First-principles data

Within DFT-LDA, a (001) film of WNiSi (about 10 Å thick (on the ordered crystal's own axes), with Co for the outermost W) (remark: doubtful) is found to have a work function of 4.8 eV. Ca3Mg2Au3 in P6_3/mcm was studied in r2SCAN meta-GGA, where its density of states within about 0.4 eV of the Fermi level equals 0.517 states/eV per atom. the NaRaIrH6 (110) surface in F-43m (film thickness 11.2 Å) was studied in r2SCAN+rVV10+SOC, where its ionization potential equals 4.3 eV. Within WC, the Vac_Ga× defect (site 3 of 6) in Ga6AlN7 in Cm (28-atom supercell) is found to have a net spin moment of the cell of 3 μB and a largest spin moment on one atom of 0.243 μB. Within rev-vdW-DF2, the H_i× defect in Pd2AuIn in P4/mmm (32-atom supercell) is found to have a density of states within about 0.4 eV of the Fermi level of 0.199 states/eV per atom. the YRhAl4Ge2 (11-20) surface in R-3m (film thickness 10.2 Å) was studied in TASK, where its work function equals 3.9 eV. In12Se15S in R3m was studied in r2SCAN+D3(BJ), where its lattice constant a equals 7.961 Å and its lattice constant c equals 38.28 Å. Within r2SCAN+D3(BJ), an atomically thin sheet of VOF3 in Cmc2_1 (1L) is found to have a cleavage energy of 0.3 J/m². CoNi3B4 in Cm was studied in r2SCAN meta-GGA, where its volume equals 8 Å³ per atom. Within HSE06 hybrid DFT, the FeCoPdNi (110) surface in P4mm (film thickness 7.2 Å) is found to have a density of states within about 0.2 eV of the Fermi level of 0.273 states/eV per atom, a spin polarisation near the Fermi level of -10.81 % and a largest spin moment on one atom of 3.449 μB. Within PET-OMAD-S (machine-learned potential), the Na2Nb2Se3S (11-20) surface in P3m1 (film thickness 5.2 Å) is found to have a surface energy of 1.0 J/m². Within HSE06 hybrid DFT, the CaAuInGa (100) surface in C2/m (film thickness 5.2 Å) is found to have a calculated band gap of 0.0 eV. Within r2SCAN meta-GGA, the (11-20) surface of CaZnPH in R-3m (4.0 Å film) is found to have an ionization potential of 4.6 eV. Within DFT-LDA, Ta2Se3S3 in Pm (remark: doubtful: it includes the strain energy of another functional's geometry) is found to have a formation energy of -0.9 eV per atom. The Vac_As× defect (site 1 of 7) in Al8As7Sb in Cm (supercell size: 48 atoms, reference: pure elements) was studied in DFT (PBEsol) (remark: doubtful), where its formation energy equals 3.6 eV. The Vac_K× defect in K2FeC4O4 in Fddd (44-atom supercell) was studied in r2SCAN meta-GGA, where its mean outward shift of the defect site's first shell of neighbours equals 0.007 Å and its largest shift of a host atom equals 0.184 Å. The Pb_Cu defect in K2CuNiF6 in I4/mmm (substitution level 1/4) was studied in optB88-vdW, where its calculated widest gap near the Fermi level equals 0.263 eV and its calculated gap between filled and empty levels equals 0.000 eV. RhNiAuIn in F-43m was studied in DFT (PBEsol), where its density of states within about 0.4 eV of the Fermi level equals 0.661 states/eV per atom. Fe4Co4Pt in Imm2 was studied in EAM (force field), where its bulk modulus equals 160 GPa. Within HSE06 hybrid DFT, the Sr_La defect in LaZnAl2Si in I4mm (substitution level 1/9) is found to have a substitution energy of 0.9 eV. The Na_Al defect in rhombohedral LaAlO3 (substitution level 1/8) was studied in optB88-vdW, where its net spin moment of the cell equals 1.911 μB and its largest spin moment on one atom equals 0.103 μB. Within HISS, the Sb_Pt defect in a sheet of MnPt3O8 (substitution level 1/9) (remark: doubtful: the cell may not be fully relaxed) is found to have an ionization potential of 7.9 eV. Within PBEsol+DMFT, Mg2ZnNiO4 in Pm is found to have a largest lasting moment of a d shell in the paramagnet of 1.904 μB and a largest instantaneous moment of a d shell of 1.930 μB. A (10-10) film of Mg3Sc3Pd2Au (about 12 Å thick (on the ordered crystal's own axes), with Cd for the outermost Mg) was studied in DFT (PBEsol), where its work function equals 3.7 eV. Within DD-r2SCANH, the Ba_Sr defect (site 1 of 2) in Sr6S5Se in C2/m (substitution level 1/24) is found to have a calculated widest gap near the Fermi level of 4.231 eV and a calculated gap between filled and empty levels of 4.231 eV. Within r2SCAN meta-GGA, Ir4Rh4Zn4Al3In in P-42m is found to have a formation energy of -0.6 eV per atom. Within DFT (PBEsol), Pb3STe2 in C2/m is found to have a shear modulus (Hill average) of 28.10 GPa, a Young's modulus (Hill average) of 70.81 GPa, a Poisson's ratio (Hill average) of 0.260, a longitudinal speed of sound in a polycrystal of 3.247 km/s, a transverse speed of sound in a polycrystal of 1.850 km/s and an elastic Debye temperature of 195.6 K. Within BEEF-vdW, the (10-10) surface of ZrTi5 in P-62m (13.3 Å film) (remark: doubtful: it includes the strain energy of another functional's geometry) is found to have a surface energy of 2.1 J/m². Within r2SCAN+SOC, the C_P defect in Ti2PBi in P6_3/mmc (substitution level 1/8) (remark: doubtful: it includes the strain energy of another functional's geometry) is found to have a substitution energy of 1.4 eV. Within PET-OMat-S (machine-learned potential), the Mg5Rh4Ga2 (001) surface in P-1 (film thickness 22.4 Å) is found to have a surface energy of 1.5 J/m². Within optB88-vdW, BaCa3Zn4Sn4 in C2/m (remark: doubtful: it includes the strain energy of another functional's geometry) is found to have a formation energy of -0.5 eV per atom. Within HSE06 hybrid DFT, the As_Al× defect (site 8 of 8) in Al8PAs5Sb2 in Cm (supercell size: 48 atoms, reference: pure elements) is found to have a formation energy of 1.9 eV.